Simulation summary

According to r2SCAN+rVV10, Cs12Ag5BiCuTa5Te20Se4 (F222) has a shear elastic modulus of 5 GPa and an E of 15 GPa.

At the r²SCAN level, tetragonal ScSi (I4_1/amd) shows an enthalpy of formation of -0.8 eV per atom.

According to r2SCAN+rVV10, tetragonal V2O5 (P4/n) has a bulk elastic modulus of 40 GPa. In experiments on V2O5 (Pmmn), the bulk modulus is 50 GPa.

At the r²SCAN level, trigonal Ag3LuO6 (P3_121) shows a computed electronic band gap of 0.9 eV.

According to r²SCAN, a neutral Cu vacancy in Cs2CuNbTe4 (C2) (Cu-rich) has a defect formation energy of 1.3 eV.

At the r2SCAN+rVV10 level, Mg4N2S (Pnma) shows a bulk elastic modulus of 108 GPa.

According to r²SCAN, orthorhombic Mg3B2N4 (Ccce) has a bulk elastic modulus of 84 GPa.

According to HSE, orthorhombic Bi3Ca2Sr2K3F20 (Cmmm) has a computed electronic band gap of 6.1 eV.